First-principles data

Formula & Symmetry & Case & Theory & Remark & Result \\
\hline
Hf$_2$CS MAX phase(0001) & - & - & r2SCAN+rVV10 & - & work function 5.25 eV \\
isolated Sn atom in bulk Cu subjected to +0.7 GPa at 425 °C & - & - & PBEsol energies in the five-frequency model & positive pressure is hydrostatic tension & activation energy of the solute's diffusion 1.76 eV \\
Y$_2$ScRu$_2$(001) & I4/mmm & - & r²SCAN & - & work function 2.92 eV \\
HfO2: polar orthorhombic HfO2 with 1 La and 1 Zr added, and 2 Hf and 1 O removed, in charge state −2, structure fa7e35 & - & - & r²SCAN & - & energy from the start -0.48 eV \\
ScMg$_3$ & P4/nmm & - & r²SCAN & the magnetic order is undecided & largest atomic moment 0.24 μB; magnetisation 0.04 T; size of the spin polarisation at Fermi level 43 %; lead of parallel spins over the best other order 0.6 meV per magnetic atom \\
Zn-based ZIF with H at ring position 2 and Cl at ring positions 4 and 5 & - & - & r2SCAN-D4 & - & stiffness under even strain 7.12 GPa; largest sphere that fits 8.25 Å \\
Sn$_2$GeTe$_2$Se & P3m1 & - & r2SCAN+rVV10 & - & volume 28.8 Å³ per atom \\
HfZr$_2$(11-22) & P6/mmm & - & r²SCAN & - & work function 3.70 eV \\
AgAlP$_2$S$_6$ & C2 & - & rev-vdW-DF2 & - & volume 20.3 Å³ per atom \\
800 °C-grown Ge with 10^20/cm³ Ga doping & - & - & HSE (25% exact exchange in Si, 33% in Ge) & - & acceptor level 0.00983 eV \\
CsThAu$_4$(0001) & P6/mmm & alternative termination & r2SCAN+rVV10 & - & surface energy 0.57 J/m² \\
CdBrCl & Pnma & - & r2SCAN+rVV10 & - & energy of formation -1.23 eV per atom \\